PBE+rVV10L gives ordered Hf0.5Zr0.5Se2 in P4/mmm (remark: doubtful) a DOS within ~0.2 eV of EF of 0.334 states/eV per atom. optB88-vdW gives TaMoC2 in P4/mmm a DOS within ~0.2 eV of EF of 0.474 states/eV per atom and an average vF of 6.754 10⁵ m/s. GGA-PBE predicts that Si4TaTi3 in Pmmm (+1.6% biaxial strain in the (001) plane, other dimensions held) has a DOS within ~0.2 eV of EF of 0.642 states/eV per atom, an E_strain of 5.599 meV per atom and a mean in-plane normal stress in the tension-positive convention of 4.235 GPa. rVV10 gives C3Pt2Si3Sn2 in P3m1 (on the lattice of Ge2Si3C3Sn2) a DOS within ~0.2 eV of EF of 0.359 states/eV per atom. r2SCAN+SOC predicts that CLuRu3 in Pm-3m has a DOS within ~0.2 eV of EF of 0.589 states/eV per atom. r²SCAN gives Ir5Ge2Si3 in P4/mmm (remark: doubtful) a DOS within ~0.2 eV of EF of 0.421 states/eV per atom. GGA-PBEsol predicts that ordered Zr0.4Ti0.6N in C2/m (+1.5% biaxial strain in the (001) plane) has a DOS within ~0.2 eV of EF of 0.429 states/eV per atom. GGA-PBE gives Mn6O in P-31m (+1.5% uniaxial strain along [0001]) a DOS within ~0.2 eV of EF of 1.189 states/eV per atom. GGA-PBEsol predicts that Mn3NNi in Pm-3m (+0.75% uniaxial strain along [001]) (remark: doubtful) has a DOS within ~0.2 eV of EF of 1.015 states/eV per atom. optB88-vdW predicts that GeInScSe4 in I-4m2 (-1% uniaxial strain along [001]) (remark: doubtful) has a DOS within ~0.2 eV of EF of 0.213 states/eV per atom. GGA-PBE predicts that TaNi3 in Pmmn has a DOS within ~0.2 eV of EF of 0.609 states/eV per atom. PBE+rVV10L predicts that LaZn in Pm-3m has a DOS within ~0.2 eV of EF of 1.051 states/eV per atom and an average vF of 4.025 10⁵ m/s. r²SCAN predicts that BInNSb in Cm (remark: doubtful) has a DOS within ~0.2 eV of EF of 0.154 states/eV per atom. optB88-vdW gives ordered CdS0.5Se0.5 in P4/mmm a DOS within ~0.2 eV of EF of 0.109 states/eV per atom. GGA-PBE gives B4Fe2Mo in Immm (+2.25% biaxial strain in the (100) plane) a DOS within ~0.2 eV of EF of 0.506 states/eV per atom, a degree of spin polarisation around EF of -57.69 %, a maximum site-projected spin moment of 0.781 μB and a mean in-plane normal stress in the tension-positive convention of 12.57 GPa. optB88-vdW predicts that Si5W3Zr in Cm has a DOS within ~0.2 eV of EF of 0.373 states/eV per atom.